First-principles data

Task: estimate the HSE06 result for substitutional sulfur on the carbon site in Y3SnC (space group R-3m) (substituted fraction x = 1/7).
Answer: average DOS within approximately ±0.4 eV of the Fermi level 0.424 states/eV per atom

Q: What does LDA give for Sc4SnC2Se (space group P-6m2)?
A: The average DOS within approximately ±0.4 eV of the Fermi level is 0.266 states/eV per atom.

Q: What does HSE06 give for substitutional manganese on the gold site in L12 AuCu3 (substituted fraction x = 1/8)?
A: The average DOS within approximately ±0.4 eV of the Fermi level is 0.235 states/eV per atom, the spin polarisation in the vicinity of the Fermi level is -0.44 %, the net magnetic moment of the simulation cell (spin only) is 4.364 μ_B and the largest on-site spin moment is 4.406 μ_B.

Task: estimate the r²SCAN+SOC result for substitutional silicon on the germanium site (site 2 of 3) in LaYRh2Ge4 (space group C2/m) (substituted fraction x = 1/16).
Answer: average DOS within approximately ±0.4 eV of the Fermi level 0.399 states/eV per atom

Q: What does r2SCAN give for substitutional silver on the rhodium site (12-fold site) in YRh3P (space group I4mm) (substituted fraction x = 1/15)?
A: The average DOS within approximately ±0.4 eV of the Fermi level is 0.468 states/eV per atom.

Q: What does HISS give for a neutral magnesium-on-aluminum antisite defect (site 1 of 4) in Mg3LaAl8 (space group P3) (calculated in a cell of 36 atoms)?
A: The average DOS within approximately ±0.4 eV of the Fermi level is 0.337 states/eV per atom.

Task: estimate the BEEF-vdW result for a neutral Cr vacancy in CaCr2B6 (space group Immm) (27-atom cell).
Answer: average DOS within approximately ±0.4 eV of the Fermi level 0.357 states/eV per atom

Task: estimate the r²SCAN+rVV10 result for La2Cu3MnGe4 (space group P-4m2).
Answer: average DOS within approximately ±0.4 eV of the Fermi level 0.294 states/eV per atom, spin polarisation in the vicinity of the Fermi level 14.29 % and largest on-site spin moment 3.930 μ_B

Task: estimate the r²SCAN+rVV10 result for substitutional niobium on the vanadium site (site 2 of 3) in V3RuNi3Si5 (space group R3m) (substituted fraction x = 1/9).
Answer: average DOS within approximately ±0.4 eV of the Fermi level 0.454 states/eV per atom, spin polarisation in the vicinity of the Fermi level 3.48 %, net magnetic moment of the simulation cell (spin only) 6.035 μ_B and largest on-site spin moment 0.990 μ_B

Task: estimate the r²SCAN+SOC result for a neutral calcium-on-antimony antisite defect (9-fold site) in CaCu6Sb4 (space group P3) (calculated in a cell of 33 atoms).
Answer: average DOS within approximately ±0.4 eV of the Fermi level 0.345 states/eV per atom

Task: estimate the LDA result for substitutional cobalt on the tungsten site in WAl5 (space group P6322) (doped with 12.5% cobalt).
Answer: average DOS within approximately ±0.4 eV of the Fermi level 0.239 states/eV per atom

Task: estimate the LDA result for PbGe2Se3 (space group Cmcm).
Answer: average DOS within approximately ±0.4 eV of the Fermi level 0.208 states/eV per atom

Q: What does r2SCAN give for substitutional potassium on the vanadium site in B2 VRu (space group Pm-3m) (substituted fraction x = 1/16)?
A: The average DOS within approximately ±0.4 eV of the Fermi level is 1.231 states/eV per atom.

Task: estimate the HSEsol result for ZrNiSi (space group Imm2).
Answer: average DOS within approximately ±0.4 eV of the Fermi level 0.439 states/eV per atom

Task: estimate the AM05 result for PtNi2Cu3Al6 (space group Fmm2).
Answer: average DOS within approximately ±0.4 eV of the Fermi level 0.244 states/eV per atom

Task: estimate the v2-sregTM result for substitutional selenium on the sulfur site in MgSc3S (space group Pm-3m) (doped with 25% selenium).
Answer: average DOS within approximately ±0.4 eV of the Fermi level 0.854 states/eV per atom

Q: What does AM05 give for substitutional platinum on the palladium site (9-fold site) in Pd3Te2 (space group Cmcm) (doped with 5.56% platinum)?
A: The average DOS within approximately ±0.4 eV of the Fermi level is 0.556 states/eV per atom.

Task: estimate the r²SCAN+D3(BJ) result for Zr2TaS5Te (space group Cm).
Answer: average DOS within approximately ±0.4 eV of the Fermi level 0.381 states/eV per atom, VRH shear modulus G 22.89 GPa, modulus of elasticity (Hill average) 55.99 GPa and ν_VRH 0.223

Q: What does LDA give for a neutral yttrium-on-magnesium antisite defect (site 1 of 2) in CaMg6Y (space group P-6m2) (calculated in a cell of 48 atoms)?
A: The average DOS within approximately ±0.4 eV of the Fermi level is 0.681 states/eV per atom.

Q: What does LDA+U give for quadruple perovskite CaMn3V4O12?
A: The average DOS within approximately ±0.4 eV of the Fermi level is 0.269 states/eV per atom, the spin polarisation in the vicinity of the Fermi level is 100 % and the largest on-site spin moment is 4.011 μ_B.

Task: estimate the r²SCAN+rVV10 result for substitutional zinc on the cobalt site in CsCo2Se2 (space group I4/mmm) (doped with 10% zinc).
Answer: average DOS within approximately ±0.4 eV of the Fermi level 0.291 states/eV per atom, spin polarisation in the vicinity of the Fermi level -70.53 %, net magnetic moment of the simulation cell (spin only) 22 μ_B and largest on-site spin moment 2.224 μ_B

Task: estimate the r2SCAN result for Hf substituting for Nb in NbS (space group P3m1) (1 in 18).
Answer: average DOS within approximately ±0.4 eV of the Fermi level 0.574 states/eV per atom

Q: What does PBEsol give for substitutional lead on the magnesium site in Mg2Sc2Au3Zn (space group P-4m2) (substituted fraction x = 1/8)?
A: The average DOS within approximately ±0.4 eV of the Fermi level is 0.464 states/eV per atom.

Q: What does r2SCAN give for W substituting for Mo in Ti3MoSi4 (space group Pmmm) (1 in 4)?
A: The average DOS within approximately ±0.4 eV of the Fermi level is 0.561 states/eV per atom.